Simulation summary

Crystal, Space group, System, Functional, Remark, Result
O-vacancy defect in a-In-Ga-Zn-O of metal composition In:Ga:Zn = 4:2:3 (atomic), -, -, HSE06 hybrid DFT, a learned potential made the glass; not checked against measurements, "spread (σ) between samples of the long-range migration energy barrier from the most stable site, charge +2 0.17 eV"
Co(acac)2/CH₃OH thermal ALD process for Co on Co(0001), -, "doses: 10 Pa for 2 s then 100 Pa for 10 s, with 5 s purges, acac: acetylacetonate", a mean-field microkinetic model on optB88-vdW//rev-vdW-DF2 (worse than guessing on published processes), "this model missed its lab check; the model has no sink for the precursor's carbon, so any that stays limits growth; saturation is unsure, as dense layers rebuild the surface; no growth of Co, with solid C favoured; that may be false, as this functional puts deposition too far uphill", net Co gain per ALD cycle at a substrate temperature of 100 °C 0.00 atoms/nm²; net Co gain per ALD cycle at a substrate temperature of 200 °C 0.00 atoms/nm²; net Co gain per ALD cycle at a substrate temperature of 300 °C 0.00 atoms/nm²; net Co gain per ALD cycle at a substrate temperature of 400 °C 0.00 atoms/nm²
"near-interface Si dangling bond backed by three O, SiO₂ on Si₀.₅Ge₀.₅(001) strained to Si", -, "3.6 Å into the amorphous SiO2 from interface 2, total charge 0, reaction: Si-H + HF → Si-F + H2", RPBE + transition-state theory with a kT/h prefactor, one path at one site in one model; the reactants have a lower arrangement; not checked against measurements, log10 of the ZPE-corrected forward rate constant in s⁻¹ at 125 °C 1.3; log10 of the ZPE-corrected forward rate constant in s⁻¹ at 400 °C 6.3
alpha-Al₂O₃, -, "Rh substituting for Al (RhAl), charge +2, spin 1, about C1 symmetry, nucleus: Rh with 6 O at 1.84 to 1.98 Å, part of the defect and with the most spin", DD-PBE0 on HSE06 geometries, -, spin density integrated over the atom's Voronoi cell 1.200 electrons
amorphous In-Ga-Zn oxide (In:Ga:Zn = 3:1:1), -, "Ga atom (bonded to 4 O; 2.89 Å from the defect) at an O vacancy with one H 2.9 Å away (charge -1; as H on metal; the missing O was bonded to 2 In, 1 Ga and 1 Zn; the metals nearest to the vacant site are In at 1.4 Å, Ga at 1.7 Å, In at 2.5 Å, Zn at 2.5 Å and In at 3.6 Å)", LAK on r2SCAN geometries, "such values missed their lab check; a learned potential made the glass; metals trap two of the electrons, and in HSE06 such forms are almost never as stable as charge +1", ⁷¹Ga quadrupole coupling constant (C_Q) -20.0 MHz
adsorbed AlCl₃ on Al-terminated RuAl(100) carrying 22.3 pre-adsorbed Ru per nm², -, 1.07 nm² cell, rev-vdW-DF2, the surface itself rearranges; the layer rearranges into a lower form than its reference; an adsorbed state may be short-lived; it may split as it lands; the layer has a lower arrangement that the search missed; the layer is metastable, closest Al(ads)–Ru(surf) contact 2.45 Å; closest Cl(ads)–Ru(surf) contact 2.39 Å; maximum Al-Cl bond length within the adsorbate 2.44 Å
amorphous oxide of Ga and Zn in the atomic ratio 1:1, -, "Zn atom (bonded to 6 O; to 5 O without the defect; 2.46 Å from the defect) at interstitial H (charge -1; as a hydroxyl; nearest metals Zn at 2.2 Å, Zn at 2.5 Å, Ga at 2.7 Å, Ga at 2.8 Å and Ga at 3.0 Å)", HSE06 on r2SCAN geometries, such values missed their lab check; a learned potential made the glass; metals trap two of the electrons, ⁶⁷Zn quadrupole coupling constant (C_Q) 23.5 MHz
HfZrO₄ (hafnium zirconium oxide), #65, H in an interstitial position (Hᵢ), HSE06 hybrid DFT, this charge state isn't settled, distance between H and its nearest neighbor Hf in the -4 charge state 2.05 Å; distance between H and its nearest neighbor Hf in the -5 charge state 2.11 Å
wurtzite ZnO, P63mc, "As on O's site, net spin 1 μB at charge +4 and 0 μB at charge +3", DD-r2SCAN, it has rearranged away from the named sites; one charge is never the lowest (negative U); the same atoms are lower as another defect; an unsure charge correction; such values missed their lab check, "lattice relaxation energy in charge state +4, starting from the relaxed structure of charge state +3 0.93 eV; Huang-Rhys parameter for charge state +4, from the relaxed geometry of charge state +3 37; effective vibrational energy ħΩ of the charge +4 state along the +4/+3 configuration coordinate 21 meV; lattice relaxation energy in charge state +3, starting from the relaxed structure of charge state +4 1.02 eV; Huang-Rhys parameter for charge state +3, from the relaxed geometry of charge state +4 37; effective vibrational energy ħΩ of the charge +3 state along the +4/+3 configuration coordinate 24 meV"
Se-doped 2H-MoS₂ (P63/mmc) with 2.08% of S sites substituted (7.7×10²⁰ cm⁻³), -, "bulk layered crystal, periodic array of neutral dopants, at the undoped r2SCAN+rVV10 lattice, no spin-orbit coupling", r2SCAN on r2SCAN+rVV10 geometries, not checked against measurements, host-core-aligned shift of the valence band maximum (VBM) with doping -0.001 eV; unfolded weight at the valence band edge Ev 100 %; atom-projected weight of Se at the valence band edge EV 0.5 %; EC(doped) − EC(undoped) with the host cores aligned -0.010 eV; remaining spectral weight at the bottom of the conduction band 99 %; Se character of the CBM 1.1 %
cyclo-[CH(SiCl₃)CHCHCHCH] on Si-terminated Mo₅Si₃(110), -, -, r2SCAN+rVV10//rev-vdW-DF2, the same calculation in rev-vdW-DF2 missed its lab check, "adsorption energy (negative values indicate binding) -1.83 eV; ΔE_form (ref. HCl(g), SiH₄(g), CH₄(g), H₂(g)) 2.25 eV"
amorphous SiO₂ surface with 4.1 OH groups per square nanometer, -, "reaction (O)2Si(SiCl3)Cl* + H2O → (O)2Si(SiCl3)(OH)* + HCl (co-reactant's ligand exchange; following O-H* + Si2Cl6 → O-Si(SiCl3)Cl2* + HCl and then O-H* + O-Si(SiCl3)Cl2* → (O)2Si(SiCl3)Cl* + HCl; the grafted Si is bonded to two O of the surface; SiCl3 = trichlorosilyl), 1.45 nm² cell", HSE06-D3(BJ)//r2SCAN+rVV10, r2SCAN+rVV10 missed its lab check on barriers; a higher saddle may lie on the way; one patch of a glass that a learned potential made, energy barrier relative to the adsorbed reactants 0.83 eV; transition state energy ETS referenced to the non-interacting reactants 0.31 eV; reverse barrier height measured from the adsorbed product state 0.75 eV